Au₂InBS₄ (I4̄); PBEsol+D3(BJ) (remark: doubtful: it includes the strain energy of another functional's geometry); ΔH_f -0.27 eV/atom